Simulation summary

Crystal & Symmetry & System & Functional & Remark & Result \\
\hline
LaTeF & R3̄m & - & r²SCAN & - & lowest optical phonon at the zone centre (negative if imaginary) 14.26 cm⁻¹; mean electronic relative permittivity 5.928; long-wavelength refractive index (mean over directions) 2.435 \\
zinc cyanamide (ZnCN₂) & R3̄m & - & GGA-PBEsol & - & static permittivity 16.6 \\
BeZn₅SSe₅ & Pm & - & GGA-PBEsol & without LO-TO splitting & top optical phonon 479 cm⁻¹ \\
Mn4SSeTe2 & R3m & - & HISS & - & largest spin moment on one atom 4.653 μB \\
Cs₂NaGaI₄ & P2/m & - & PET-OMat-S (machine-learned potential) & - & volume 47.0 Å³ per atom \\
Ti₇MnGe₄ & C2/m & +0.8% biaxial strain in the (001) plane & r²SCAN & without LO-TO splitting & top optical phonon 368 cm⁻¹ \\
RbNaMgO2 & C2/c & - & GW (G₀W₀@HSE06) & - & computed band gap 5.46 eV \\
HfVPt₂ & Imma & - & OFR2 & doubtful: the cell and its end members may not have kept one structure & energy of mixing from HfPt and VPt in the P4/nmm structure 56.56 meV/atom \\
TiMnRhGe & F-43m & -0.8% biaxial strain in the (001) plane & GGA-PBEsol & - & volume 12.9 Å³ per atom \\
CuIn₄AlSe₈ & P4̄2m & - & PET-OMAD-S (machine-learned potential) & - & elastic constant C44 25.32 GPa; Poisson's ratio (Hill average) 0.270; longitudinal speed of sound in a polycrystal 3.256 km/s; transverse speed of sound in a polycrystal 1.829 km/s; elastic Debye temperature 202.9 K \\
Zn₄OTe₃ & P4̄3m & +1.5% biaxial strain in the (001) plane & AM05 & - & computed band gap 0.00 eV \\
NaLiGa₂S₄ & I4̄ & - & GGA-PBEsol & - & mean electron mass 0.31 electron masses \\